DFT results

At the HSE06 level, the (100) face of Sr2GaSbP in P2_1/m, no. 11 (film 7.0 angstroms in thickness) shows a density of states within about 0.2 eV of the Fermi level of 0.247 states/eV per atom.
At the PBEsol level, the (110) face of Sc5Ru4In in P4/mmm, no. 123 (film 9.1 angstroms in thickness) shows a density of states within about 0.2 eV of the Fermi level of 0.796 states/eV per atom.
At the LDA level, the (100) face of SrNi2Sb2 in P4/nmm, no. 129 (film 8.9 angstroms in thickness) shows a density of states within about 0.2 eV of the Fermi level of 0.620 states/eV per atom.
At the r²SCAN level, the (110) surface of Zr3TiRh4 in P4/mmm (11.0 Å film) shows a density of states within about 0.2 eV of the Fermi level of 0.816 states/eV per atom.
At the WC level, the (0001) face of CoNi2 in P-3m1, no. 164 (film 18.0 angstroms in thickness) shows a density of states within about 0.2 eV of the Fermi level of 1.223 states/eV per atom, a spin polarisation near the Fermi level of -74.25 % and a largest spin moment on one atom of 1.698 μB.
At the PBEsol level, NiAg2Al5 in R3m, no. 160 shows a density of states within about 0.2 eV of the Fermi level of 0.432 states/eV per atom, a shear modulus (Hill average) of 40.86 GPa, a Young's modulus (Hill average) of 108.4 GPa, an elastic constant C11 of 155.4 GPa, an elastic constant C12 of 79.30 GPa and an elastic constant C13 of 75.22 GPa.
At the BLYP level, CoNi5 in P4/mmm, no. 123 shows a density of states within about 0.2 eV of the Fermi level of 1.344 states/eV per atom, a spin polarisation near the Fermi level of -76.45 % and a largest spin moment on one atom of 1.678 μB.
At the PBEsol level, the (110) face of In8Se in I4/mmm, no. 139 (film 16.0 angstroms in thickness) shows a density of states within about 0.2 eV of the Fermi level of 0.430 states/eV per atom.
According to r²SCAN+SOC, Ta8Rh in I4/mmm, no. 139 has a density of states within about 0.2 eV of the Fermi level of 0.864 states/eV per atom.
According to rVV10, Zr2SSeTe2 in Pm, no. 6 has a density of states within about 0.2 eV of the Fermi level of 0.223 states/eV per atom.
At the PBEsol level, the (100) face of LaCoBN in P4/nmm, no. 129 (film 9.2 angstroms in thickness) shows a density of states within about 0.2 eV of the Fermi level of 0.356 states/eV per atom.
At the PBEsol level, the (11-20) face of Pd2AuAgSn4 in P-3m1, no. 164 (film 10.4 angstroms in thickness) shows a density of states within about 0.2 eV of the Fermi level of 0.427 states/eV per atom.